DFT results

Calculations on the reaction Si-N + H2 → Si-H + H-N of one molecule with one Si-N bond in Si36N22C28H54 model of a-SiCN:H at 39 at% H (at one 1.73 Å bond taken as typical, where the attacked silicon bonds to 2 N and 2 C and the departing nitrogen to 1 H and 2 Si, making angles of 121° and 123° with the bond) with rev-vdW-DF2 on r2SCAN+rVV10 geometries (remark: not checked against measurements; the glass is a bond-switching model) yield an energy of the unreacted molecule adjacent to the bond vs. the isolated molecule and guest-free glass of -0.04 eV.

Calculations on the reaction Si-CH3 + HCl → Si-Cl + CH4 of one molecule with one Si-CH3 bond in porous organosilicate glass (SiCOH) with two methyl groups to three Si (modelled as Si27C18O45H54) (at one 1.83 Å bond picked as typical, with the attacked Si bonded to 3 O and 1 C, and the leaving C to 3 H and 1 Si at angles of 110°, 111° and 111° to the bond) with PBE0-D3(BJ) on r2SCAN+rVV10 geometries (remark: not checked against measurements; the glass is a bond-switching model) yield an energy of the unreacted molecule adjacent to the bond vs. the isolated molecule and guest-free glass of -0.40 eV.

With rev-vdW-DF2 on r2SCAN+rVV10 geometries, we obtain for the reaction Si-O + H2 → Si-H + H-O of one molecule with one Si-O bond in FSG (SiOF) with 7 at.% F (modeled as Si36F8O68) (single site selected for low ETS, d(Si–O) = 1.62 Å, θ(Si–O–Si) = 135°, attacked Si bonded to 1 F + 3 O, leaving O to 2 Si) (remark: not checked against measurements; the glass is a bond-switching model) an energy of the unreacted molecule adjacent to the bond vs. the isolated molecule and guest-free glass of -0.13 eV.

With r2SCAN+rVV10, we obtain for the reaction Si-C + H2 → Si-H + H-C of one molecule with one Si-C bond in amorphous Si40C44H60 (SiC:H, [H] = 42 at.%) (at one 2.1 Å bond picked for a low product, with the attacked Si bonded to 4 C, and the leaving C to 4 Si at angles of 98°, 109° and 128° to the bond) (remark: not checked against measurements; the glass is a bond-switching model) an energy of the unreacted molecule adjacent to the bond vs. the isolated molecule and guest-free glass of 0.92 eV.

Calculations on the reaction P=O + H2O → P(OH)-OH of one molecule with one P=O bond in Si28B6P4O75 glass (a borophosphosilicate with Si, B and P in the atomic proportions 14:3:2) (at one 1.45 Å P=O bond of the attacked PO4 unit, selected for low transition-state energy, the doubly bonded O bound to 1 P) with PBE0-D3(BJ) on r2SCAN+rVV10 geometries (remark: not checked against measurements; the glass is a bond-switching model; other bonds change too) yield an energy of the unreacted molecule adjacent to the bond vs. the isolated molecule and guest-free glass of 0.05 eV.

Calculations on the reaction Si-H + HF → Si-F + H2 of one molecule with one Si-H bond in SiN:H (amorphous, H content 20 at.%, model Si44N62H26) (scissile bond 1.49 Å, one site picked for low product energy, Si reaction center bound to 1 H and 3 N, departing H bound to 1 Si) with r2SCAN on r2SCAN+rVV10 geometries (remark: not checked against measurements; the glass is a bond-switching model) yield an energy of the unreacted molecule adjacent to the bond vs. the isolated molecule and guest-free glass of 0.01 eV.

With rev-vdW-DF2 on r2SCAN+rVV10 geometries, we obtain for the reaction P-O + NH3 → P-NH2 + H-O of one molecule with one P-O bond in P-doped amorphous SiO2 (PSG) with eight Si atoms for every P atom (simulation cell Si32P4O74) (for cleavage of one typical 1.56 Å bond between the P under attack (bound to 4 O) and the departing O (bound to 1 P and 1 Si, bond angle 143°)) (remark: not checked against measurements; the glass is a bond-switching model; other bonds change too) an energy of the unreacted molecule adjacent to the bond vs. the isolated molecule and guest-free glass of -0.57 eV.

Calculations on the reaction Al-O + HCl → Al-Cl + H-O of one molecule with one Al-O bond in a-Al2O3 (attack on the Al of an AlO4 unit at one 1.77 Å bond chosen for a low saddle point, leaving O shared by 3 Al at 91° and 138° to that bond) with r2SCAN on r2SCAN+rVV10 geometries (remark: not checked against measurements; a learned potential made the glass; other bonds change too; the search is unsure in glasses with a metal) yield an energy of the unreacted molecule adjacent to the bond vs. the isolated molecule and guest-free glass of 0.81 eV.

With PBE0-D3(BJ) on r2SCAN+rVV10 geometries, we obtain for the reaction Si-O + HBr → Si-Br + H-O of one molecule with one Si-O bond in a-SiO2 (attack on Si bonded to 4 O, cleaving one typical 1.6 Å bond to O that bridges 2 Si at 165°) (remark: not checked against measurements; a learned potential made the glass) an energy of the unreacted molecule adjacent to the bond vs. the isolated molecule and guest-free glass of -0.46 eV.

Calculations on the reaction Si-C + H2 → Si-H + H-C of one molecule with one Si-C bond in amorphous SiOCN (hydrogen content 11 at.%, cell composition Si40O40N18C10H14) (one representative 1.84 Å bond forming angles of 106°, 113° and 114° at C, with 1 O, 2 N and 1 C substituents on the attacked Si and 2 H and 2 Si on the leaving C) with r2SCAN on r2SCAN+rVV10 geometries (remark: not checked against measurements; the glass is a bond-switching model) yield an energy of the unreacted molecule adjacent to the bond vs. the isolated molecule and guest-free glass of -0.04 eV.

Calculations on the reaction Si-O + H2O → Si-OH + H-O of one molecule with one Si-O bond in amorphous SiO2 (OH/Si = 1/6, modeled as Si36O75H6) (attack on Si bonded to 4 O, cleaving one typical 1.62 Å bond to O that bridges 2 Si at 142°) with r2SCAN+rVV10 (remark: not checked against measurements; the glass is a bond-switching model) yield an energy of the unreacted molecule adjacent to the bond vs. the isolated molecule and guest-free glass of -0.74 eV.

Calculations on the reaction Si-C + NH3 → Si-NH2 + H-C of one molecule with one Si-C bond in amorphous SiBCN (hydrogen content 8 at.%, cell composition Si28B24N54C8H10) (for one representative 1.88 Å Si–C bond, attacked Si coordinated by 3 N and 1 C, leaving C by 1 B and 3 Si, at 77°, 99° and 115° to the breaking bond) with r2SCAN on r2SCAN+rVV10 geometries (remark: not checked against measurements; the glass is a bond-switching model; other bonds change too; this glass's gap and easiest reactions may be those of defects; counted from a lower form of the glass) yield an energy of the unreacted molecule adjacent to the bond vs. the isolated molecule and guest-free glass of -0.63 eV.